DFT results

| formula | space group | case | functional | remark | result |
|---|---|---|---|---|---|
| Ge3Si | P3m1 | -1.2% uniaxial strain along [1-100] | Tersoff (force field) | - | energy relative to the unstrained cell 1.437 meV/atom; uniaxial stress, positive in tension -1.747 GPa |
| YTi₄Cu₃O₁₂ | Im3̄ | under uniaxial strain of +0.8% in the [111] direction | CHGNet 0.3.0 (machine-learned potential) | - | energy relative to the unstrained cell 0.325 meV/atom; uniaxial stress, positive in tension 1.290 GPa |
| InP | - | -0.5% (001) biaxial strain | DFT (PBE) | - | energy relative to the unstrained cell 0.362 meV/atom; mean in-plane stress, positive in tension -0.431 GPa |
| AgLiS | Cmcm | +1% (010) biaxial strain | PBE+D3(BJ) | - | energy relative to the unstrained cell 0.423 meV/atom; mean in-plane stress, positive in tension 0.428 GPa |
| Sn₂Si₇C | P1 | +1.2% (001) biaxial strain | r2SCAN meta-GGA | - | energy relative to the unstrained cell 3.126 meV/atom; mean in-plane stress, positive in tension 2.096 GPa |
| Al₅InTe₃Se₃ | - | ultrathin sheet, under an in-plane biaxial strain of +4% | MACE-MPA-0 (machine-learned potential) | - | energy relative to the unstrained cell 22.67 meV/atom; mean in-plane stress, positive in tension 2.420 N/m |
| AuAlSe₂ | - | ultrathin sheet, under an in-plane biaxial strain of +3% | DFT-LDA | - | energy relative to the unstrained cell 11.58 meV/atom; mean in-plane stress, positive in tension 1.432 N/m |
| RbOH | Cmcm | shear strain of +3% between the [010] and [001] directions | PET-MAD-S 1.6+D3(BJ) (machine-learned potential) | - | energy relative to the unstrained cell 0.178 meV/atom; shear stress 0.129 GPa |
| GeSe | - | sheet, +1.2% uniaxial strain along a shortest lattice vector | PET-OMAD-S (machine-learned potential) | - | energy relative to the unstrained cell 0.470 meV/atom; uniaxial stress, positive in tension 0.321 N/m |
| CsNiCl₃ | P6₃/mmc | under uniaxial strain of +1.2% in the [0001] direction | MACE-MPA-0+D3(BJ) (machine-learned potential) | - | energy relative to the unstrained cell 0.599 meV/atom; uniaxial stress, positive in tension 0.599 GPa |
| ordered Al₀.₂Sc₀.₈N | I4/m | under uniaxial strain of -0.75% in the [001] direction | DFT (PBEsol) | - | energy relative to the unstrained cell 0.737 meV/atom; uniaxial stress, positive in tension -2.804 GPa |
| Nb₂PtPdSi₂ | Pmn2₁ | +1% (001) biaxial strain | PET-OMat-S (machine-learned potential) | - | energy relative to the unstrained cell 3.186 meV/atom; mean in-plane stress, positive in tension 3.283 GPa |
| BaCaNb₂O₆ | P4/mmm | -4.5% biaxial strain in (001), no Poisson relaxation | DFT (PBEsol) | - | energy relative to the unstrained cell 90.43 meV/atom; mean in-plane stress, positive in tension -27.70 GPa |
| SnSi₃CGe₃ | Cm | -1.5% (001) biaxial strain | DFT (PBE) | - | energy relative to the unstrained cell 4.959 meV/atom; mean in-plane stress, positive in tension -2.655 GPa |
| Si2AsP | - | sheet, +1% biaxial strain in its plane | DFT (PBE) | - | energy relative to the unstrained cell 1.851 meV/atom; mean in-plane stress, positive in tension 0.963 N/m |
| Sr3Ti2SnO9 | P4/mmm | -0.8% uniaxial strain along [001] | DFT (PBEsol) | - | energy relative to the unstrained cell 0.810 meV/atom; uniaxial stress, positive in tension -2.422 GPa |
| ordered W₀.₇₅Mo₀.₂₅S₂ | Imm2 | under uniaxial strain of -2% in the [100] direction | MACE-MPA-0+D3(BJ) (machine-learned potential) | - | energy relative to the unstrained cell 6.027 meV/atom; uniaxial stress, positive in tension -5.478 GPa |
| FeCoNi₂ | Cm | +3% biaxial strain in (001), no Poisson relaxation | MEAM (force field) | - | energy relative to the unstrained cell 25.42 meV/atom; mean in-plane stress, positive in tension 11.13 GPa |
| Ga₂Al₂P₃As | Cm | under uniaxial strain of +1% in the [001] direction | GFN1-xTB (tight binding) | - | energy relative to the unstrained cell 0.687 meV/atom; uniaxial stress, positive in tension 0.981 GPa |
| LiPd₂FeO₄ | C2/m | +2% (010) biaxial strain | PET-OMat-S (machine-learned potential) | - | energy relative to the unstrained cell 7.784 meV/atom; mean in-plane stress, positive in tension 5.390 GPa |
| CSi₂ | C2/m | -0.8% (100) biaxial strain | MEAM (force field) | - | energy relative to the unstrained cell 1.377 meV/atom; mean in-plane stress, positive in tension -2.087 GPa |
| TiMo₂Si₆ | C222 | shear strain of +1.5% between the [010] and [001] directions | PET-MAD-S 1.6 (machine-learned potential) | - | energy relative to the unstrained cell 1.233 meV/atom; shear stress 2.013 GPa |
| CaMg₂Bi₂ | P3̄m1 | under uniaxial strain of +0.5% in the [11̄00] direction | r2SCAN meta-GGA | - | energy relative to the unstrained cell 0.147 meV/atom; uniaxial stress, positive in tension 0.325 GPa |
| PdRuFe₄ | Cmme | +1.2% (001) biaxial strain | DFT (PBE) | doubtful | energy relative to the unstrained cell 3.860 meV/atom |
| ScAlO₃ | C2/m | +1.5% biaxial strain in (001), no Poisson relaxation | PET-OMat-S (machine-learned potential) | - | energy relative to the unstrained cell 6.059 meV/atom; mean in-plane stress, positive in tension 5.863 GPa |
| ScGa₃O₆ | Cm | +3% (001) biaxial strain | DFT (PBEsol) | - | energy relative to the unstrained cell 10.58 meV/atom; mean in-plane stress, positive in tension 5.457 GPa |
| In₃GaPSb₃ | Pmm2 | +2.25% biaxial strain in (001), no Poisson relaxation | DFT (PBEsol) | - | energy relative to the unstrained cell 10.09 meV/atom; mean in-plane stress, positive in tension 2.227 GPa |
| Rb₂KAsF₆ | Fm3̄m | shear strain of +0.75% between the [001] and [110] directions | PET-OMat-S (machine-learned potential) | - | energy relative to the unstrained cell 0.011 meV/atom; shear stress 0.037 GPa |
| Zr6Co7Al16 | Fm-3m | +1% uniaxial strain along [001], other dimensions held | PET-MAD-S 1.6 (machine-learned potential) | - | energy relative to the unstrained cell 0.918 meV/atom; uniaxial stress, positive in tension 1.932 GPa |
| BiScO3 | R3c | -1.5% biaxial strain in the (0001) plane | DFT (PBEsol) | - | energy relative to the unstrained cell 5.492 meV/atom; mean in-plane stress, positive in tension -4.412 GPa |
| ordered Hg₀.₅Zn₀.₅Se | P3m1 | under uniaxial strain of -2% in the [0001] direction | Stillinger-Weber (force field) | - | energy relative to the unstrained cell 2.037 meV/atom; uniaxial stress, positive in tension -1.289 GPa |
| MgCdSn₂O₆ | R3 | +2% biaxial strain in (0001), no Poisson relaxation | DFT (PBE) | doubtful | energy relative to the unstrained cell 10.75 meV/atom |